Calculated properties

r2SCAN with the gap of HSE06, with independent particles predicts that MgC₂ (magnesium carbide) (P4₂/mnm, #136) has a maximum principal index of refraction at λ = 450 nm of 2.19.
r2SCAN+U predicts that Mg₂VO₄ (magnesium vanadium oxide) (I4₁/amd, #141) (remark: the magnetic order is undecided) has a total magnetic moment per atom of 0.14 Bohr magnetons per atom.
r2SCAN+U predicts that KBa2CoO4(O2) (Ibam) has a calculated bandgap of 0.20 eV.
Boltzmann equation in r2SCAN gives Lu₂CrTh₃O₁₂ (lutetium chromium thorium oxide) (Cmmm, #65) (temperature: 300) a BTE-calculated mean phonon thermal conductivity κph at 300 K using the r²SCAN functional of 5.50 W/mK, a smallest principal value of the lattice thermal conductivity tensor at 300 K calculated with the r²SCAN functional of 2.25 W/mK, a r2SCAN anisotropy ratio (max/min) of the lattice thermal conductivity κL at 300 K of 3.2, a mean fractional phonon linewidth ⟨Γ/ω⟩ at T = 300 K from r²SCAN of 2.7 % and a proportion of κL due to wave-like phonon tunnelling at 300 K (Boltzmann equation, r2SCAN) of 12.62 %.
r2SCAN meta-GGA gives K₃Ba₂N (potassium barium nitride) (P-3m1, #164) a minimum principal-axis plasma energy ħω_p,min of 0.59 eV, a principal plasma energy ratio ħω_p,mid/ħω_p,max of 1, an integrated solar absorptance A_sol of an optically flat surface of 48 %, a visible light transmittance of a film 10 nm thick of 81 %, a localised surface plasmon Q factor (−ε1/ε2) for 633 nm light of 0.53 and a reflectivity at 633 nm of 36 %.
the bands' velocities (r2SCAN, with PBEsol's spin-orbit correction) gives ScHf₂B₂N₂ (P6₃/mmc, #194) (spin-orbit: if heavy) a plasma energy ħω_p calculated with r2SCAN, including any SOC shift of 4.07 eV.
r2SCAN meta-GGA gives LiHoMgWN₄ (P2₁/c, #14) a G of 31 GPa and a Young's modulus of 84 GPa.
TASK predicts that CuPS (P6₁, #169) has a calculated difference between the minimum direct gap and the fundamental gap with the TASK functional of 0.19 eV.